| crystal | space group | case | method | remark | Tr(κ_ph)/3 at T = 600 K from the phonon Boltzmann equation at the r2SCAN+U level, with one atomic species assigned a different mass [W/(m·K)] | κ_L along the highest-κ_L direction with one element's mass modified (BTE, r²SCAN+U, 600 K) [W/(m·K)] | minimum over directions of the lattice thermal conductivity κ_l at 600 K from r2SCAN+U Boltzmann transport with mass substitution on one element [W/(m·K)] | κ_L,max/κ_L,min at 600 K with the mass of one element modified (r²SCAN+U, BTE) | average κ_L without isotope scattering at 600 K (r2SCAN+U BTE, one element's mass changed) [W/(m·K)] | lattice thermal conductivity along the a axis at 600 K from the Boltzmann transport equation using r²SCAN+U, with the mass of one element altered [W/(m·K)] |
|---|---|---|---|---|---|---|---|---|---|---|
| Ra2U2O7 | Imma | temperature: 600, mass of: Ra, mass: 137.3 | Boltzmann equation in r²SCAN+U, with Ra's mass set to 137.3 | without scattering by spins | 1.32 | 1.36 | 1.27 | 1.07 | 1.32 | 1.27 |